{"formula": "gas-phase dissociative electron attachment e⁻ + GeH(vinyl) → Ge(vinyl)⁻ + H", "xc": "B2GP-PLYP-D3(BJ)//ωB97X-D3(BJ)", "remark": "not checked against measurements", "thermochemical reaction threshold ΔE(0 K) [eV]": 1.88}
{"formula": "tetragonal (P42/nmc) Hf0.5Zr0.5O2 with Be on 3.12% of the cation sites and compensating vacancies on 1.56% of the O sites", "case": "clamped to the polar phase's (111) plane at 0% biaxial strain, in its own lowest orientation, one quasi-random Zr16Hf15BeO63 cell", "xc": "r2SCAN+rVV10", "remark": "not checked against measurements; the tetragonal cell is distorted, and is tetragonal only on average", "mean high-frequency relative permittivity": 4.84}